At the PET-OMAD-S (machine-learned potential) level, YLuSn (P4/nmm) shows a bulk modulus K of 60 GPa.
According to PET-OMat-S (machine-learned potential), BaCoRhP2 (No. 119) has a bulk modulus K of 73 GPa.
At the DFT-r2SCAN level, Pd2B (No. 194) shows a bulk modulus K of 174 GPa.
According to SevenNet-0 (machine-learned potential), MgZrNi2Sb2 (No. 160) has a bulk modulus K of 102 GPa.
According to PET-MAD-S 1.6 (machine-learned potential), Pb2Ge3Se5 (No. 166) has a bulk modulus K of 55 GPa.
According to PET-OMat-S (machine-learned potential), Sr2Ag4Si3 (No. 119) has a bulk modulus K of 59 GPa.
At the PET-OMat-S+D3(BJ) (machine-learned potential) level, LiScSeTe (No. 160) shows a bulk modulus K of 34 GPa.
According to DFT-PBEsol, Fe5Ga (No. 123) has a bulk modulus K of 150 GPa.
At the MACE-MPA-0 (machine-learned potential) level, CrMnAl (No. 107) shows a bulk modulus K of 150 GPa.
According to DFT-PBEsol, Zn2AlPN4 (I-4) has a bulk modulus K of 199 GPa.
According to r2SCAN+rVV10, TiMoS2Te2 (No. 187) has a bulk modulus K of 41 GPa.
At the DFT-HSE06 level, PtCu3Al4 (No. 229) shows a bulk modulus K of 144 GPa.
At the PET-OMat-S (machine-learned potential) level, La2PdNiSb2 (P-6m2) shows a bulk modulus K of 78 GPa.
According to SevenNet-l3i5 (machine-learned potential), HfGeS4 (I41/a) has a bulk modulus K of 94 GPa.
According to PET-OMat-S (machine-learned potential), PdNi5 (P-62m) (on the lattice of MnNi5) has a bulk modulus K of 238 GPa.
At the HISS level, CdCrSi4O10 (No. 130) shows a bulk modulus K of 120 GPa.
According to MACE-MPA-0+D3(BJ) (machine-learned potential), TeSbCl (P3m1) has a bulk modulus K of 21 GPa.
According to DFT-PBEsol, CaPt2Al (No. 123) has a bulk modulus K of 126 GPa.
According to DFT-HSE06, Sr2Ca3Ni2 (No. 12) has a bulk modulus K of 22 GPa.
According to MACE-MPA-0 (machine-learned potential), Ti6In2O (No. 225) has a bulk modulus K of 129 GPa.
At the SOGGA11 level, In3GaP3Sb (Amm2) shows a bulk modulus K of 60 GPa.
At the DFT (LDA) level, SnSe2 (tin diselenide) (No. 166) shows a bulk modulus K of 33 GPa.
At the DFT-r2SCAN level, MgHfBi (No. 129) shows a bulk modulus K of 71 GPa.
According to MACE-MPA-0 (machine-learned potential), BaMg6Ag4 (No. 187) has a bulk modulus K of 39 GPa.